Simulation summary

| crystal | symmetry | case | method | remark | result |
|---|---|---|---|---|---|
| interstitial H in amorphous In-Zn oxide (In:Zn = 2:1) | - | 168-atom sample no. 7 | HSE06 (relaxed in HSE06) + transition-state theory with r²SCAN prefactors | a learned potential made the glass; the activation energy is too high, to judge by measurements | lg(D / cm² s⁻¹) at 100 °C for q = +1 -18.5; lg(D / cm² s⁻¹) at 200 °C for q = +1 -15.1; lg(D / cm² s⁻¹) at 300 °C for q = +1 -12.8; lg(D / cm² s⁻¹) at 400 °C for q = +1 -11.1 |
| hydrogen interstitial (H_i) in low-density amorphous InGaZnO4, density 4.75 g/cc | - | S4 (168-atom structural model) | DFT (r2SCAN) | a learned potential made the glass; not checked against measurements; the RPA puts such levels lower in energy | (+1/-1) transition level below the conduction band minimum (most stable site for each charge state, hydride only for charge -1) -0.66 eV; (+1/-1) charge transition level below the conduction band minimum, between the most stable site of each charge state -0.50 eV |
| SiH2 adsorbate on non-crystalline HfO2 with an areal density of 6.7 OH groups per nm² | - | molecularly adsorbed at 0.84 per nm² | r²SCAN+rVV10 | one small patch, and a learned potential made the glass; at best metastable, as a reacted form is lower in r2SCAN+rVV10; a bond of the surface opens | adsorbate net charge from Bader analysis 0.67 e; ΔE_vac on adsorption 0.12 eV |
| ZB AlN containing 25% indium (cation basis) | - | no applied stress, one SQS realization with cell contents Al36In12N48 | DFT (PBEsol) | not checked against measurements | energy relative to the wurtzite-type (B4) structure 29.7 meV per formula unit |
| amorphous mixed oxide of indium, gallium and zinc in the atomic proportions 4:2:3 | - | O atom (bonded to 1 In, 1 Ga and 2 Zn; 3.20 Å from the defect) at an O vacancy (charge 0; the missing O was bonded to 1 In, 1 Ga and 1 Zn; nearest metals Ga at 1.5 Å, In at 1.7 Å, Zn at 2.3 Å, In at 3.2 Å and Zn at 3.4 Å) | DFT (r2SCAN) | not checked against measurements; a learned potential made the glass; with the core hole its sign may differ | O 1s binding energy shift without final-state effects, relative to the O average in the defect-free film 0.32 eV; ΔE_B(O 1s, initial state) with respect to the same site in the defect-free cell -0.15 eV |
| low quartz (O2Si) | - | V_Si-Zr_Si, charge -1, spin 1/2, about C1 symmetry, nucleus: O with 1 O at 1.32 Å and 1 Zr at 2.42 Å, part of the defect and with the most spin | hybrid DFT (HSE06) | - | oxygen-17 hyperfine interaction tensor eigenvalue closest to zero 61.1 MHz; intermediate-magnitude principal value of the ¹⁷O hyperfine tensor 62.8 MHz; ¹⁷O principal hyperfine coupling constant (largest in magnitude) -280 MHz; A_iso^core(¹⁷O) 94.8 MHz |
| pair of neutral S and Mo atoms in vacuum | - | lowest-energy electronic state found | scalar-relativistic r²SCAN | - | E_HOMO at R = 1.1 Å -3.26 eV; E_HOMO at R = 1.2 Å -3.76 eV; E_HOMO at R = 1.3 Å -3.19 eV; E_HOMO at R = 1.4 Å -4.27 eV; E_HOMO at R = 1.5 Å -4.35 eV; E_HOMO at R = 1.6 Å -4.40 eV |
| Si(100)-(2×1), with one H on each dimer atom | - | band of the symmetric C-H stretch of CH3 bonded to C (one mode per cell) at the reacting site after the step Si-H* + Si(nPr)(OMe)3 → Si-Si(nPr)(OMe)2* + MeOH, 1.2 nm² cell | DFT (PBEsol) | not checked against measurements; the product may have lower forms | surface-normal component of the infrared intensity per cell 11 km/mol |
| clean (110) facet of W | - | pentakis(dimethylamido)tantalum adsorbed on a full inhibitor layer of acetylacetone (enol) (bound by Hacac → C5H7O2* + ½ H2; 2.7 per nm²), 1.48 nm² supercell, gas pressure 10 Pa | transition-state theory on rev-vdW-DF2//r²SCAN+rVV10 | not checked against measurements; with estimated vibrations | log10(θ) at adsorption-desorption equilibrium for the intact molecule, 250 °C, reactions ignored -10.3 |
| bare Pt(111) | - | one impact of a neutral 6.8 eV Xe atom, incident at 30° from the normal, on a line that passes 1.38 Å from Pt at the top and 1.12 Å from Pt at the top, slab at 0 K, depths below the host's highest atom, negative above it | r²SCAN molecular dynamics | one trajectory, not a mean | ΔPE at 123.2 fs 2.31 eV; ΔPE at 153.2 fs 2.39 eV; ΔPE at 212.2 fs 2.17 eV; ΔPE at 241.1 fs 2.05 eV; ΔPE at 270.2 fs 1.96 eV; ΔPE at 328.8 fs 1.26 eV |
| reaction HiPr-amd* → iPr-amd* + H* on Co/Si-terminated CoSi2(110) | - | HiPr-amd: N,N'-diisopropylacetamidine, iPr-amd: N,N'-diisopropylacetamidinate | harmonic transition-state theory on optB88-vdW//rev-vdW-DF2 | the same calculation in rev-vdW-DF2 missed its lab check on barriers | log10(k_1/s⁻¹), forward step, T = 200 °C 6.3; log10(k_1/s⁻¹), forward step, T = 300 °C 7.6; log10(k_1/s⁻¹), forward step, T = 400 °C 8.5; lg(k_rev/s⁻¹) at 300 °C, site-normalised, unit coverages 5.0; log10 of the reaction probability per gas-surface collision at 300 °C 0.0 |
| amorphous Si3N4 with 4.3 NH2 and 4.3 NH per nm² | - | dicarbonyl(methylcyclopentadienyl)(nitrosyl)molybdenum adsorbed, 1.16 nm² cell | rev-vdW-DF2//r²SCAN+rVV10 | not checked against measurements; one patch of a glass that a learned potential made; the slab has a lower form | energy of molecular adsorption, with negative values meaning bound -0.76 eV |
| TiO2 (rutile phase, 8-f.u. supercell, 1 Ti replaced with Sn) | - | coherent (110) epilayer on IrO2, space group P1, axes referred to the ideal rutile cell, a ≤ b | r²SCAN+rVV10 | not checked against measurements; undoped rutile TiO2 comes out much too soft; includes local shifts around the defects | mean polar displacement Δ_Ti along a 0.017 Å; mean polar off-centring of titanium along the b axis 0.012 Å; polar displacement parallel to c averaged over titanium sites 0.080 Å |
| rhombohedral LaAlO3 | R-3c | Sn on La's site | r²SCAN with HSE06 band edges | this method missed its lab check | most positive stable charge state 1 e; lowest stable charge state -1 e |
| an O vacancy with added S near the interface of amorphous Al2O3 on amorphous InGaZnO4 | - | 0.6 Å into the amorphous Al2O3 from interface 1 | HISS | one site in one model; includes a wider rearrangement of the stack; the same calculation in HSE06 missed its lab check | +2/0 CTL referenced to the VBM of amorphous InGaZnO4 2.65 eV |
| transition state of the gas-phase reaction MoO2Br2 + Si(NH2)(OSiH3)3 → MoO2(NHSi(OSiH3)3)Br + HBr | - | singlet path; second reactant: a molecular model of an amino group on oxide; surface modeled: silicon oxynitride | ωB97X-D3(BJ) | another of the model's groups binds in the highest saddle, which may lie too low | absolute value of the imaginary frequency 218 1/cm; Mo–O distance for the extra bond between the two reactants 2.36 Å; MBO(Mo–O) for the additional bond between reactants 1 and 2 0.20; sum of Hirshfeld atomic charges Σq over the fragment from reactant 1 -0.01 e |
| Si3Ge (P-4m2) with a substitutional In concentration of 7.5×10²⁰/cm³ (2.08% of Si lattice sites) | - | ordered alloy, periodic array of neutral dopants, site beside 2 Si and 2 Ge, at the undoped r2SCAN lattice, site symmetry mm2, no spin-orbit coupling | DFT (r2SCAN) | not checked against measurements; another form is close in energy, and other methods may prefer it | doping shift ΔE_v of the lowest-energy component of the split VB edge 0.129 eV; lowest-sublevel spectral weight of the split valence band edge E_v 46 %; ΔE on doping of the 2nd-lowest split VBM level 0.174 eV; second-lowest-sublevel spectral weight of the split valence band edge E_v 44 % |
| clean (110) facet of Mo | - | HfCl4 adsorbed on a full inhibitor layer of (dimethylamino)trimethylsilane (bound by SiMe3(NMe2) → SiC5H14N* + ½ H2; 2.0 per nm²), less one molecule per cell,, 1.54 nm² of surface per supercell | optB88-vdW//r²SCAN+rVV10 | not checked against measurements | energy of molecular adsorption, with negative values meaning bound -3.12 eV |
| amorphous Co20Si80 | - | melt-quenched | r²SCAN on PBEsol geometries | not fully relaxed; a learned potential made the glass | estimated proportion of the projected density of states (PDOS) at E_F due to Co 61 %; estimated proportion of the projected density of states (PDOS) at E_F due to Si 39 % |
| a-Al2O3 with an OH site density of 7.2 sites/nm² | - | reaction OH* + phenol → OPh* + H2O, 1.11 nm² supercell, gas pressure 10 Pa | transition-state theory on optB88-vdW//r²SCAN+rVV10 | r2SCAN+rVV10 missed its lab check on sticking probabilities; includes a surface proton's move; one patch of a glass that a learned potential made; the slab has a lower form | Arrhenius activation energy of the surface reaction starting from the adsorbed state at 250 °C 0.79 eV; log k (base 10, k in s⁻¹) for the surface reaction from the adsorbed state at 250 °C 5.0 |
| reaction Rh(EtCp)(cod)* + H* → Rh(cod)* + EtCpH* on Rh(211) | - | EtCpH: 1-ethylcyclopentadiene, cod: 1,5-cyclooctadiene | optB88-vdW//rev-vdW-DF2 | this method puts whole depositions too far uphill | ΔE_rxn (species adsorbed separately) -1.51 eV |
| a-Ta2O5 with an OH site density of 4.7 sites/nm² | - | reaction O-H* + HfCl4 → O-HfCl3* + HCl, 1.27 nm² supercell, gas pressure 10 Pa | transition-state theory on r²SCAN+rVV10 | not checked against measurements; one patch of a glass that a learned potential made; other bonds change too; the slab has a lower form; with estimated vibrations | Arrhenius activation energy for desorption of the gaseous product at 250 °C 0.28 eV; base-10 logarithm of the Arrhenius A factor for release of the gaseous product from the surface, in s⁻¹, at 250 °C 15.5; log10 k_des (k_des in s⁻¹) for the gaseous product at 250 °C 12.8 |
| dissociation of adsorbed CH3CH(CH2)CH3 into adsorbed CH3C(CH2)CH3 and H on the Al/Sc-terminated Al3Sc(111) surface | - | - | optB88-vdW//rev-vdW-DF2 | not checked against measurements | ΔE_rxn (species adsorbed separately) 0.13 eV |
| amorphous indium zinc oxide with an atomic In:Zn ratio of 1:1 | - | Zn atom (bonded to 4 O; 3.53 Å from the defect) at an O vacancy holding two H (charge +2; as one H on metal and a hydroxyl; the missing O was bonded to 2 In and 1 Zn; nearest metals Zn at 1.9 Å, In at 2.0 Å, In at 2.3 Å, In at 3.2 Å and In at 3.4 Å) | DFT (r2SCAN) | not checked against measurements; a learned potential made the glass; without the cell's charged background, about 0.2 eV higher per unit of positive charge; with the core hole its sign may differ | Zn 1s binding energy shift without final-state effects, relative to the Zn average in the defect-free film 0.10 eV; ΔE_B(Zn 1s, initial state) with respect to the same site in the defect-free cell -0.07 eV |